Simulation summary

Crystal & System & Theory & Remark & Stable charge state at the Si VBM [e] & Stable charge state at the Si CBM [e] \\
\hline
a Si vacancy near the interface of SiO2 on Si(111) & 7.8 Å into the Si from interface 2, at a site bonded to 4 Si & hybrid DFT (HSE06) & one site in one model; shallow levels aren't counted; a nearby site is lower; a lower state of another sort isn't counted & 0.00 & -2 \\